First-principles data

[r2SCAN+rVV10] AgIn₅Se₈ (P4̄2m), 300 K: κ_lat = 1.9 W/(m K), lattice contribution to thermal conductivity in the isotopically pure limit = 1.9 W/(m K), lattice thermal conductivity of a polycrystal with 100 nm grains = 1.3 W/(m K), lattice contribution to the thermal diffusivity = 1.3 mm²/s, heat capacity at constant volume (Cv) = 1.41 MJ/(m³ K), anharmonic linewidth/frequency (heat-capacity-weighted, %) = 1.9
[r²SCAN] AgZn₂WO₆ (P1), 300 K: κph ∥ a = 3.5 W/(m K), lattice thermal conductivity κl in the b direction = 3.2 W/(m K), κL,c = 2.9 W/(m K)
[r2SCAN+U] YCrTiO₅ (Pbam), 300 K: κph ∥ a = 3.7 W/(m K), lattice thermal conductivity κl in the b direction = 6.5 W/(m K), κL,c = 5.5 W/(m K)
[r²SCAN] Bi₂CuIrO₈ (Cmmm), 600 K (remark: metallic, and in good metals electrons carry most of the heat; the lattice part leaves out scattering by electrons, so may be too high): κ_lat = 3.1 W/(m K), lattice contribution to thermal conductivity in the isotopically pure limit = 3.1 W/(m K), lattice thermal conductivity of a polycrystal with 100 nm grains = 2.6 W/(m K), lattice contribution to the thermal diffusivity = 0.98 mm²/s, heat capacity at constant volume (Cv) = 3.15 MJ/(m³ K), anharmonic linewidth/frequency (heat-capacity-weighted, %) = 6.5
[r²SCAN] Sr₂AgF₈ (Immm), 300 K: κ_lat = 1.7 W/(m K), lattice contribution to thermal conductivity in the isotopically pure limit = 1.7 W/(m K), lattice thermal conductivity of a polycrystal with 100 nm grains = 1.5 W/(m K), lattice contribution to the thermal diffusivity = 0.60 mm²/s, heat capacity at constant volume (Cv) = 2.77 MJ/(m³ K), anharmonic linewidth/frequency (heat-capacity-weighted, %) = 5.7
[r²SCAN] Mg₂SeS (I4̄2d), 600 K: κph ∥ a = 6.4 W/(m K), lattice thermal conductivity κl in the b direction = 6.4 W/(m K), κL,c = 6.4 W/(m K)
[r²SCAN] CaPdVO5 (P-1), at 300 K: κ_lat = 3.3 W/(m K), lattice contribution to thermal conductivity in the isotopically pure limit = 3.4 W/(m K), lattice thermal conductivity of a polycrystal with 100 nm grains = 2.7 W/(m K), lattice contribution to the thermal diffusivity = 1.3 mm²/s, heat capacity at constant volume (Cv) = 2.48 MJ/(m³ K), anharmonic linewidth/frequency (heat-capacity-weighted, %) = 2.8
[r²SCAN] La₂ZnTi₂O₈ (P4̄m2), 300 K: κph ∥ a = 7.8 W/(m K), lattice thermal conductivity κl in the b direction = 7.8 W/(m K), κL,c = 3.8 W/(m K)
[r²SCAN] hexagonal diamond elemental silicon, 300 K: κ_lat = 120 W/(m K), lattice contribution to thermal conductivity in the isotopically pure limit = 130 W/(m K), lattice thermal conductivity of a polycrystal with 100 nm grains = 39 W/(m K), lattice contribution to the thermal diffusivity = 77 mm²/s, heat capacity at constant volume (Cv) = 1.63 MJ/(m³ K), anharmonic linewidth/frequency (heat-capacity-weighted, %) = 0.30; vs experimental value: Si (Fd-3m): thermal conductivity = 156 W/(m K) (300 K, bulk)
[r²SCAN] Mg9Si5 (P63/m), at 600 K: κ_lat = 1.5 W/(m K), lattice contribution to thermal conductivity in the isotopically pure limit = 1.5 W/(m K), lattice thermal conductivity of a polycrystal with 100 nm grains = 1.4 W/(m K), lattice contribution to the thermal diffusivity = 0.73 mm²/s, heat capacity at constant volume (Cv) = 2.08 MJ/(m³ K), anharmonic linewidth/frequency (heat-capacity-weighted, %) = 6.6
[r2SCAN+U] GdFeO3-type TmVO₃, 600 K: κ_lat = 3.1 W/(m K), lattice contribution to thermal conductivity in the isotopically pure limit = 3.1 W/(m K), lattice thermal conductivity of a polycrystal with 100 nm grains = 2.5 W/(m K), lattice contribution to the thermal diffusivity = 0.88 mm²/s, heat capacity at constant volume (Cv) = 3.55 MJ/(m³ K), anharmonic linewidth/frequency (heat-capacity-weighted, %) = 4.4
[r2SCAN+U] BaCaFe₄O₈ (P3̄1m), 300 K: κph ∥ a = 2.6 W/(m K), lattice thermal conductivity κl in the b direction = 2.6 W/(m K), κL,c = 2.7 W/(m K)
[r²SCAN] Al₁₁O₁₅N (P1), 600 K: κ_lat = 12 W/(m K), lattice contribution to thermal conductivity in the isotopically pure limit = 12 W/(m K), lattice thermal conductivity of a polycrystal with 100 nm grains = 8.3 W/(m K), lattice contribution to the thermal diffusivity = 3.1 mm²/s, heat capacity at constant volume (Cv) = 3.96 MJ/(m³ K), anharmonic linewidth/frequency (heat-capacity-weighted, %) = 1.7
[r²SCAN] Y₂TeO₆ (P2₁2₁2₁), 300 K: κph ∥ a = 4.6 W/(m K), lattice thermal conductivity κl in the b direction = 4.2 W/(m K), κL,c = 4.2 W/(m K)
[r²SCAN] CsGdMo2O8 (P2/c), at 600 K: κ_lat = 0.82 W/(m K), lattice contribution to thermal conductivity in the isotopically pure limit = 0.83 W/(m K), lattice thermal conductivity of a polycrystal with 100 nm grains = 0.81 W/(m K), lattice contribution to the thermal diffusivity = 0.36 mm²/s, heat capacity at constant volume (Cv) = 2.30 MJ/(m³ K), anharmonic linewidth/frequency (heat-capacity-weighted, %) = 7.7
[r2SCAN+U] Cr₂TiO₄ (I4₁/amd), 300 K: κ_lat = 8.3 W/(m K), lattice contribution to thermal conductivity in the isotopically pure limit = 8.3 W/(m K), lattice thermal conductivity of a polycrystal with 100 nm grains = 6.4 W/(m K), lattice contribution to the thermal diffusivity = 3.2 mm²/s, heat capacity at constant volume (Cv) = 2.57 MJ/(m³ K), anharmonic linewidth/frequency (heat-capacity-weighted, %) = 1.7
[r²SCAN] K₄Al₃Si₃O₁₂Cl sodalite, 600 K: κ_lat = 1.5 W/(m K), lattice contribution to thermal conductivity in the isotopically pure limit = 1.5 W/(m K), lattice thermal conductivity of a polycrystal with 100 nm grains = 1.4 W/(m K), lattice contribution to the thermal diffusivity = 0.73 mm²/s, heat capacity at constant volume (Cv) = 2.11 MJ/(m³ K), anharmonic linewidth/frequency (heat-capacity-weighted, %) = 6.6
[r²SCAN] thortveitite (scandium pyrosilicate), 600 K: κ_lat = 4.8 W/(m K), lattice contribution to thermal conductivity in the isotopically pure limit = 4.8 W/(m K), lattice thermal conductivity of a polycrystal with 100 nm grains = 3.9 W/(m K), lattice contribution to the thermal diffusivity = 1.5 mm²/s, heat capacity at constant volume (Cv) = 3.15 MJ/(m³ K), anharmonic linewidth/frequency (heat-capacity-weighted, %) = 4.2
[r2SCAN+U] MgFeIrO₆ (P3̄1c), 300 K (remark: metallic, and in good metals electrons carry most of the heat; the lattice part leaves out scattering by electrons, so may be too high): κph ∥ a = 5.7 W/(m K), lattice thermal conductivity κl in the b direction = 5.7 W/(m K), κL,c = 5.6 W/(m K)
[r2SCAN+U] SrFeP₂O₇ (P2₁/c), 300 K: κph ∥ a = 2.5 W/(m K), lattice thermal conductivity κl in the b direction = 2.3 W/(m K), κL,c = 1.8 W/(m K)
[r²SCAN] iron digermanide (I4/mcm), 600 K (remark: metallic, and in good metals electrons carry most of the heat; by PBEsol, their part is 16 W/(m K) at 300 K; the lattice part leaves out scattering by electrons, so may be too high): κ_lat = 4.0 W/(m K), lattice contribution to thermal conductivity in the isotopically pure limit = 4.0 W/(m K), lattice thermal conductivity of a polycrystal with 100 nm grains = 3.1 W/(m K), lattice contribution to the thermal diffusivity = 1.4 mm²/s, heat capacity at constant volume (Cv) = 2.85 MJ/(m³ K), anharmonic linewidth/frequency (heat-capacity-weighted, %) = 2.9
[r²SCAN] PdAlCrO₆ (P4₂nm), 600 K: κph ∥ a = 10 W/(m K), lattice thermal conductivity κl in the b direction = 10 W/(m K), κL,c = 14 W/(m K)
[r²SCAN] YBiO₄ (C2/c), 600 K: κph ∥ a = 2.6 W/(m K), lattice thermal conductivity κl in the b direction = 1.9 W/(m K), κL,c = 2.5 W/(m K)
[r²SCAN] AgIn₅S₈ (F4̄3m), 600 K: κ_lat = 1.2 W/(m K), lattice contribution to thermal conductivity in the isotopically pure limit = 1.2 W/(m K), lattice thermal conductivity of a polycrystal with 100 nm grains = 0.88 W/(m K), lattice contribution to the thermal diffusivity = 0.68 mm²/s, heat capacity at constant volume (Cv) = 1.76 MJ/(m³ K), anharmonic linewidth/frequency (heat-capacity-weighted, %) = 6.8